DFT results

With HSE06, we obtain for a Ga atom occupying an In lattice site (site 1 of 2) in InBP₂ (P3m1, no. 156) (1 out of 8) a ΔE_sub of -1.18 eV.
With rVV10, we obtain for Ce substituting for Hf in HfSe3 (P21/m) (1 in 8) a ΔE_sub of -0.94 eV.
Calculations on an I atom occupying a Se lattice site in B4 magnesium selenide (1 out of 36) with HSE06 yield a ΔE_sub of 2.73 eV.
Calculations on H substituting for O (6-fold site) in CsNaTiO3 (Cmcm) (1 in 18) with TM (remark: doubtful: it includes the strain energy of another functional's geometry) yield a ΔE_sub of 5.24 eV.
Calculations on a Cd atom occupying a Cu lattice site in LiLa₂CuO₂S₂ (P4̄m2, no. 115) (1 out of 4) with SCAN (remark: doubtful: it includes the strain energy of another functional's geometry) yield a ΔE_sub of 1.69 eV.
Calculations on a Si atom occupying a Ge lattice site in TiRuFeGe (F4̄3m, no. 216) (1 out of 8) with LDA (remark: doubtful: it includes the strain energy of another functional's geometry) yield a ΔE_sub of -0.79 eV.
With PET-OMat-S (machine-learned potential), we obtain for a Pd atom occupying a Co lattice site in Fe₅CoPt₄ (Pmmm, no. 47) (1 out of 4) a ΔE_sub of -0.26 eV.
With PET-MAD-S 1.6 (machine-learned potential), we obtain for an Ag atom occupying a Hg lattice site in MgHgSi₂P₄ (I4̄, no. 82) (1 out of 5) a ΔE_sub of 0.09 eV.
With PBEsol, we obtain for a Cl atom occupying an O lattice site (site 2 of 4) in Ti₃SnO₈ (P2, no. 3) (1 out of 32) a ΔE_sub of 3.27 eV.
With OFR2, we obtain for a Br atom occupying a Se lattice site in Th3P4-type La₃Se₄ (1 out of 16) (remark: doubtful: it includes the strain energy of another functional's geometry) a ΔE_sub of 0.79 eV.
Calculations on Pt substituting for Ir (site 1 of 3) in MgSc6Ir5 (C2/m) (1 in 10) with PBEsol yield a ΔE_sub of -0.40 eV.
Calculations on Zn substituting for Ga in Zr5Co2Ga (I4/mcm) (1 in 4) with r²SCAN yield a ΔE_sub of 0.93 eV.
Calculations on a Mg atom occupying a Bi lattice site in CABB (Fm3̄m, no. 225) (1 out of 4) with LAK (remark: doubtful: it includes the strain energy of another functional's geometry) yield a ΔE_sub of -1.39 eV.
With r2SCAN+rVV10, we obtain for a Zn atom occupying a Ge lattice site in GST124 (R3m, no. 160) (1 out of 4) a ΔE_sub of -0.59 eV.
With HSE06, we obtain for Hg substituting for Ag in AgAlSiSe4 (I-4) (1 in 5) (remark: doubtful: it includes the strain energy of another functional's geometry) a ΔE_sub of 1.49 eV.
Calculations on a Zn atom occupying a Cu lattice site in L10 AuCu (P4/mmm, no. 123) (1 out of 16) with LDA (remark: doubtful: it includes the strain energy of another functional's geometry) yield a ΔE_sub of -0.63 eV.
With HSE06, we obtain for a Te atom occupying a Br lattice site (site 2 of 2) in Cs₄HClBr₂ (P2/m, no. 10) (1 out of 8) a ΔE_sub of 2.97 eV.
Calculations on an Al atom occupying a Ge lattice site (next to 2 Si and 2 Sn) in Sn₃Ge₂Si₇ (Pm, no. 6) (1 out of 4) with HSE06 (remark: doubtful: it includes the strain energy of another functional's geometry) yield a ΔE_sub of 0.57 eV.
Calculations on a Si atom occupying an O lattice site (next to 3 Ga) in IGZO (R3m, no. 160) (1 out of 28) with HSE06 yield a ΔE_sub of 6.69 eV.
Calculations on a Hf atom occupying a Ti lattice site (site 1 of 7) in Ti₇WC₆N₂ (Pm, no. 6) (1 out of 14) with r²SCAN yield a ΔE_sub of 0.26 eV.
With BEEF-vdW, we obtain for Zn substituting for Co (13-fold site) in Ti5Co4Pd (P4/mmm) (1 in 16) (remark: doubtful: it includes the strain energy of another functional's geometry) a ΔE_sub of 0.70 eV.
Calculations on N substituting for C in MgZr3C2 (P63/mmc) (1 in 12) with LDA (remark: doubtful: it includes the strain energy of another functional's geometry) yield a ΔE_sub of -2.63 eV.
Calculations on a Se atom occupying a Cl lattice site in YbH₂O₂Cl (P2₁/m, no. 11) (1 out of 4) with OFR2 (remark: doubtful: it includes the strain energy of another functional's geometry) yield a ΔE_sub of 5.84 eV.
Calculations on a Cd atom occupying an Al lattice site in CrCuAl (P4/nmm, no. 129) (1 out of 8) with WC (remark: doubtful: it includes the strain energy of another functional's geometry) yield a ΔE_sub of 1.45 eV.